Computed values

zinc-blende GaP [F-43m], Au on Ga's site, charge +1, spin 3/2, about Td symmetry, nucleus: P with 3 Ga at 2.36 to 2.37 Å and 1 Au at 2.42 Å, 2.42 Å from the atom with the most spin, mean of 4 alike by r2SCAN on HSE06 geometries (remark: the ground state is unsure; the isotropic part lacks core polarization) → isotropic component of the phosphorus-31 hyperfine tensor 58.9 MHz, b(³¹P) (A∥ = a + 2b) 28.1 MHz